Formula, Symmetry, Case, Theory, Calculated maximum gap around the Fermi energy [eV], Calculated highest occupied to lowest unoccupied eigenvalue gap [eV]
Mg6NiO8, Fm-3m, "neutral O vacancy (5-fold site), 60-atom cell", r2SCAN+rVV10, 0.598, 0.317